Simulation summary

half-Heusler TiPtSn | r2SCAN0 | ΔHf: -1.06 eV atom⁻¹
I-42m Cu2CdGeSe4 (103) covered by P4_2/mnm TaO2 (100) | r2SCAN+rVV10 | interface dipole (ID): -0.18 eV
trigonal RbNaIrCl6 (P312, #149) | r2SCAN+rVV10 | Ir spin moment magnitude (with SOC): 0.09 μB
corundum (Al2O3), Cl-La pair (ClO–LaAl) | HSE06 hybrid DFT (remark: Cl_O–La_Al(-1) is lower with its parts further apart; the host may rearrange around Cl_O–La_Al(-1)) | spin magnetic moment in the -1 charge state: 0 μB
orthorhombic NiAuF (Cmc2_1, #36) | r2SCAN meta-GGA | asymptotic Curie temperature: 61 K
orthorhombic MoNiAsO (Pmmn, #59) | r2SCAN meta-GGA | n(Mo 4d) per atom summed over filled states: 4.5 | Mo 4d-band center vs. EF (occupied states): -3.28 eV | n(Ni 3d) per atom summed over filled states: 8.9 | Ni 3d-band center vs. EF (occupied states): -2.03 eV | n(As 4s) per atom summed over filled states: 1.6 | As 4s-band center vs. EF (occupied states): -12.52 eV
GaN/In0.1875Al0.8125N heterojunction, coherently strained to (0001)-oriented GaN | HSE06 with spin–orbit coupling (remark: this method failed a lab check: barrier for holes) | ΔEv (GaN relative to In0.1875Al0.8125N): 0.381 eV
WCoPt (Imm2) | r2SCAN meta-GGA | W quadrupolar asymmetry parameter ηQ: 0.09
orthorhombic HfRhPdPt (Pmmm, #47) | r2SCAN meta-GGA | platinum electric field gradient (Vzz): -10.8 ×10²¹ V/m² | Pt quadrupolar asymmetry parameter ηQ: 0.32
orthorhombic BaCeO3 (Imma, #74), CB electrons | HSE06 with spin–orbit coupling (remark: The electrons are so heavy that they may hop rather than move in bands, which the calculation assumes) | Seebeck coefficient S at T = 300 K and doping concentration 1e+18 cm⁻³: -774 uV/K | Seebeck coefficient S at T = 300 K and doping concentration 1e+19 cm⁻³: -575 uV/K | Seebeck coefficient S at T = 300 K and doping concentration 1e+20 cm⁻³: -378 uV/K | Seebeck coefficient S at T = 300 K and doping concentration 1e+21 cm⁻³: -190 uV/K
triclinic Li5Ni3Sn2O10 (P-1, #2) | r2SCAN+U shifted to the HSE06 gap | direct-transition absorption coefficient α(589 nm): 26 per μm
monoclinic MgTi2O2(PO4)2 (P2_1/c, #14), substitutional Nb impurity at the Ti site (NbTi), at the chemical potential limit most favorable to the defect | r2SCAN with HSE06 band edges (remark: further charges may be stable) | defect formation energy at mid-gap: -0.98 eV
monoclinic V2SeS3 (C2/m, #12) | r2SCAN with spin–orbit coupling | Se orbital moment for magnetization along the b axis: 0.011 μB | orbital moment of Se with magnetisation in the [−0.27 0 1] direction: 0.009 μB
tetragonal SrPtGa6 (P4/mmm, #123) | r2SCAN meta-GGA | platinum electric field gradient (Vzz): 7.47 ×10²¹ V/m² | Pt quadrupolar asymmetry parameter ηQ: 0.00
tetragonal LaBiOS2 (P4/nmm, #129) | HSE06 with spin–orbit coupling | σa/τ (undoped, 300 K): 2.8e-05 ×10¹⁸ per Ω m s
rhombohedral Sr4Zn3 (R-3m, #166) | r2SCAN meta-GGA | Sr 4d projected DOS at the Fermi level (states/eV per Sr atom): 0.68 | Zn 3d projected DOS at the Fermi level (states/eV per Zn atom): 0.004
MoS2 (P63/mmc), holes | HSE06 with spin–orbit coupling | max. power factor/τ (T = 600 K): 19 ×10¹⁰ W/(m K² s)
orthorhombic Sr2BN2Cl (Pnma, #62), holes | r2SCAN with spin–orbit coupling | max. power factor/τ (T = 600 K): 17 ×10¹⁰ W/(m K² s) | max. power factor/τ (T = 900 K): 18 ×10¹⁰ W/(m K² s)
Sb8Te9 (R-3m) | r2SCAN with spin–orbit coupling (remark: The undoped crystal's own electrons and holes change the coefficient by 10 μV/K or more up to 10¹⁹ per cm³ at 300 K, up to 10²⁰ at 600 K and up to 10²⁰ at 900 K, and the second set's often at heavier doping and lower temperature too. Those values, of which some even have their sign reversed, hang on the overlap, and on giving electrons and holes the same relaxation time. r2SCAN can close a real gap. HSE06 gives these bands no gap) | intrinsic Seebeck coefficient along the a axis at 600 K: 15 uV/K | intrinsic Seebeck coefficient along the a axis at 900 K: -8 uV/K | Seebeck coefficient Sc of the undoped material at 300 K: 134 uV/K
hexagonal Y3FeGa3Sn2 (P-62m, #189) | r2SCAN meta-GGA | yttrium electric field gradient (Vzz): -2.21 ×10²¹ V/m² | Y quadrupolar asymmetry parameter ηQ: 0.68 | iron electric field gradient (Vzz): -2.68 ×10²¹ V/m² | Fe quadrupolar asymmetry parameter ηQ: 0.68 | gallium electric field gradient (Vzz): -8.97 ×10²¹ V/m² | Ga quadrupolar asymmetry parameter ηQ: 0.14
NbSn2 on InAlAs2 (001) | r2SCAN meta-GGA | γ_int: 0.86 J m-2
Ba2NH (R-3m), interstitial N | r2SCAN with HSE06 band edges (remark: further charges may be stable) | emission bandwidth at 300 K for hole capture by a center of charge -1: 0.47 eV
La2CuCoO6 (P21/c) | r2SCAN+U | width of the fully spin-polarized energy window below the VBM: 0.30 eV | spin splitting between the conduction band edges: 0.53 eV
monoclinic Sc2Fe2GeSiB (Cm, #8) | r2SCAN with spin–orbit coupling | anisotropy constant K: 0.087 MJ/m³ | E_MAE: 0.028 meV per magnetic atom